LuScO3 [P63cm], at 300 K by DFT-r2SCAN -> lattice thermal conductivity 9.4 W/(m K), isotopically pure lattice thermal conductivity 9.4 W/(m K), lattice thermal conductivity in 100 nm grains 5.3 W/(m K), lattice thermal diffusivity 3.7 mm²/s, isochoric heat capacity 2.51 MJ/(m³ K), heat capacity weighted anharmonic linewidth percent of frequency 2.0 [experiment: LuScO3 (cubic sesquioxide, Ia-3): thermal conductivity 3.9 W/(m K) (single crystal, undoped)]
Sr3P4O13 (tristrontium tetraphosphate) [P-1, triclinic] by DFT-r2SCAN -> electronic permittivity 2.62, ionic permittivity 6.91, refractive index 1.62, birefringence 0.024, reflectance below the gap 0.056, electronic polarisability 22.6 Å³ per formula unit
Zn2SnSiP4 [I-4, tetragonal] by DFT-r2SCAN -> vibrational free energy (50 K) 47 meV/atom, vibrational free energy (100 K) 44 meV/atom, vibrational free energy (200 K) 31 meV/atom, vibrational free energy (298 K) 8 meV/atom, vibrational free energy (600 K) -101 meV/atom, vibrational free energy (1000 K) -304 meV/atom
MgCr2Se4 [Fd-3m, cubic] by r2SCAN and HSE06 -> strongest infrared line 288 cm-1, strongest infrared line's intensity 616 km/mol, total infrared intensity 1591 km/mol, highest polar longitudinal frequency 316 cm-1
alpha-NaOH [Cmcm], electrons by r2SCAN + spin-orbit coupling -> Seebeck coefficient at 900 K (doping 1e+18 per cm³) -550 μV/K, Seebeck coefficient at 900 K (doping 1e+19 per cm³) -353 μV/K, Seebeck coefficient at 900 K (doping 1e+20 per cm³) -169 μV/K
Na4P4O12·4H2O [P-1], holes by r2SCAN + spin-orbit coupling (remark: The holes are so heavy that they may hop rather than move in bands, which the calculation assumes) -> Seebeck coefficient at 600 K (doping 1e+18 per cm³) 787 μV/K, Seebeck coefficient at 600 K (doping 1e+19 per cm³) 589 μV/K, Seebeck coefficient at 600 K (doping 1e+20 per cm³) 390 μV/K, Seebeck coefficient at 600 K (doping 1e+21 per cm³) 190 μV/K
TiMnCoGe [F-43m, cubic] by DFT-r2SCAN -> isochoric specific heat at 298 K 0.379 J/(g K)
Sr2LaNbN4 [Pmn21, orthorhombic] by DFT-r2SCAN -> elastic constant (C11) 123 GPa, elastic constant (C12) 87.7 GPa, elastic constant (C13) 65.5 GPa, elastic constant (C22) 138 GPa, elastic constant (C23) 77.6 GPa, elastic constant (C33) 80.8 GPa
defect chalcopyrite cadmium selenogallate by DFT-r2SCAN -> powder d 29.2 pm/V, largest d with pump and harmonic polarised alike 39.8 pm/V, Miller ratio 0.164 pm/V
RbCu2TaSe4 [Ama2, orthorhombic] by r2SCAN+rVV10 and r2SCAN -> elastic constant (C11) 47.3 GPa, elastic constant (C12) 12.1 GPa, elastic constant (C13) 13.1 GPa, elastic constant (C22) 37.5 GPa, elastic constant (C23) 17.0 GPa, elastic constant (C33) 77.9 GPa
Ag3MoO3F3 [R3, rhombohedral] by DFT-r2SCAN -> elastic constant (C15) -4.0 GPa
YSeF [P21/m], electrons by HSE06 + spin-orbit coupling -> Seebeck coefficient at 900 K (doping 1e+18 per cm³) -703 μV/K, Seebeck coefficient at 900 K (doping 1e+19 per cm³) -505 μV/K, Seebeck coefficient at 900 K (doping 1e+20 per cm³) -308 μV/K, Seebeck coefficient at 900 K (doping 1e+21 per cm³) -116 μV/K
BaRh2P2 [I4/mmm, tetragonal] by DFT-r2SCAN -> mean phonon frequency (Ba) 78 cm-1, mean phonon frequency (Rh) 170 cm-1, mean phonon frequency (P) 278 cm-1
AgRh2F12 [P-1, triclinic] by r2SCAN+rVV10 -> rms displacement at 298 K (Ag, a) 0.134 Å, rms displacement at 298 K (Ag, b) 0.131 Å, rms displacement at 298 K (Ag, c) 0.125 Å, rms displacement at 298 K (Rh, a) 0.133 Å, rms displacement at 298 K (Rh, b) 0.133 Å, rms displacement at 298 K (Rh, c) 0.128 Å
HfSnO4 [Cmmm], electrons by HSE06 + spin-orbit coupling -> Seebeck coefficient at 600 K (doping 1e+18 per cm³) -452 μV/K, Seebeck coefficient at 600 K (doping 1e+19 per cm³) -258 μV/K, Seebeck coefficient at 600 K (doping 1e+20 per cm³) -97 μV/K
InRh5S8 [F-43m, cubic], 600 K by DFT-r2SCAN -> cubic forces at classical thermal displacements percent of harmonic 24, four phonon percent of heat carrying phonons scattering 5, tunnelling percent of conductivity 12